Computed values

| compound | case | method | remark | energy gain per atom on clustering of isolated adatoms (positive if clustering is favorable) [eV] | excess energy per atom relative to the bulk metal [eV] |
|---|---|---|---|---|---|
| 3-atom Ir cluster on clean TiSi2(001) in the C54 structure | putative ground state, reactive adsorption included | RPBE | the same calculation in r2SCAN+rVV10 missed its lab check; may include a change of the surface itself; it reacts with the surface, and a lower structure may well be missing; the thin slab distorts; the surface is metastable, as it has a lower form | -0.35 | -1.22 |